DFT results

Formula  System  Functional  Remark  Reaction energy ΔE for taking up the ligand [eV]
ScF3(100) at its fivefold site  reaction Sc(PMe3)* + PMe3(g) → Sc(PMe3)2* at a top Sc atom (originally bonded to 5 F), surface unit cell of 1.62 nm²  RPBE//r2SCAN+rVV10  not checked against measurements; a state may be metastable; includes a rearrangement of the surface  2.41
surface-fluorinated wurtzite ZnO(10-10), θ(F) = 11.9 nm⁻²  reaction Zn(NMe2)* + F* + Ga(NMe2)3(g) → Zn(NMe2)2* + GaF(NMe2)2(g) at a top Zn atom (originally bonded to 4 F and 1 O), surface unit cell of 1.34 nm²  RPBE//r2SCAN+rVV10  not checked against measurements; the last uptake includes an O atom's return to its site; the surface is metastable, as it has a lower form  -0.46
amorphous HfF4  reaction HfH* + F* + H2(g) → HfH2* + HF(g) at a top Hf atom (originally bonded to 6 F), 1.39 nm² cell  rev-vdW-DF2//r2SCAN+rVV10  not checked against measurements; one site of one small amorphous model  1.64
α-AlF3(01-12) with one added AlF3 unit  reaction Al* + PMe3(g) → Al(PMe3)* at the added Al atom (originally bonded to 5 F), 1.92 nm² cell  RPBE//r2SCAN+rVV10  not checked against measurements; a state may be metastable  -0.30
InF3(01-12)  reaction In* + F* + H(Me2amd)(g) → In(Me2amd)* + HF(g) (Me2amd = N,N'-dimethylacetamidinate) at a top In atom (originally bonded to 6 F), 1.17 nm² cell  RPBE//r2SCAN+rVV10  not checked against measurements  0.12
fluorinated (010)-oriented beta-phase Ga2O3, fluorine areal density 11.6×10¹⁴ cm⁻²  reaction Ga* + F* + iPrOH(g) → Ga(OiPr)* + HF(g) at a top Ga atom (originally bonded to 3 F and 2 O), surface unit cell of 1.37 nm²  rev-vdW-DF2//r2SCAN+rVV10  not checked against measurements; the surface is metastable, as it has a lower form  -0.49
amorphous HfO2 with 6.7 F per nm²  reaction Hf(OCH3)3* + F* + CH3OH(g) → Hf(OCH3)4* + HF(g) at a top Hf atom (originally bonded to 5 F and 1 O), 1.19 nm² cell  RPBE//r2SCAN+rVV10  not checked against measurements; one patch of a glass that a learned potential made; the surface is metastable, as it has a lower form  0.62
δ-ZnCl2(100) surface  reaction Zn* + Cl* + H(Me2amd)(g) → Zn(Me2amd)* + HCl(g) (Me2amd = N,N'-dimethylacetamidinate) at a top Zn atom (originally bonded to 4 Cl), surface unit cell of 1.82 nm²  RPBE//r2SCAN+rVV10  not checked against measurements  1.02